Computed values

crystal  space group  method  remark  calculated bandgap energy [eV]
NaTlCdF₆  P4₂nm  hybrid DFT (HSE06)  -  4.61
Ga₄Sn  C2/m  DFT (r2SCAN)  -  0.00
YAgNiF₆  P-31c  hybrid DFT (HSE06)  -  4.84
Ac₂MgMoO₆  P-1  hybrid DFT (HSE06)  -  1.73
LiHoO₂  P2₁/c  hybrid DFT (HSE06)  4f levels left out  5.70
Rb₂SrCuCl₅  Cmc2₁  r²SCAN+rVV10  -  2.55
Na(NH₃)₂NH₂  C222₁  hybrid DFT (HSE06)  -  4.05
GdLuV₂O₈  I-4m2  DFT (r2SCAN)  -  3.32
K₄Pm₃AcO₈  R-3m  hybrid DFT (HSE06)  4f levels left out  4.92
Pb4MgTi2WO12  I4/mmm  hybrid DFT (HSE06)  -  3.08
Na₂VCl₆  P2₁/c  hybrid DFT (HSE06)  -  2.49
C₃H₆S₄  P2₁/c  hybrid DFT (HSE06)  -  3.87